compound & case & theory & remark & ¹⁷O QCC (C_Q) [MHz] \\
\hline
amorphous InGaZnO4 (cooled at 3 K/ps) & O atom (bonded to 1 In, 2 Ga and 1 Zn; to 1 In and 2 Ga without the defect; 4.00 Å from the defect) at an O vacancy holding two H (charge 0; as two H on metals; the missing O was bonded to 3 Ga; nearest metals Ga at 1.6 Å, Ga at 2.1 Å, Ga at 2.8 Å, Ga at 2.9 Å and Zn at 3.3 Å) & HSE06 on r2SCAN geometries & such values missed their lab check; a learned potential made the glass; includes a lasting rearrangement of the glass & 3.89 \\